Calculated properties

| Compound | Symmetry | Case | Method | Remark | Average DOS within approximately ±0.2 eV of the Fermi level [states/eV per atom] |
|---|---|---|---|---|---|
| intermetallic Sc$_3$Pd$_2$Zn | P4/mmm | (110)-oriented surface, film thickness 7.0 Å | HSEsol | doubtful | 0.515 |
| lanthanum nickel germanide LaNiGe$_2$ | Cmcm | (001)-oriented surface, film thickness 8.4 Å | DFT-PBEsol | - | 0.594 |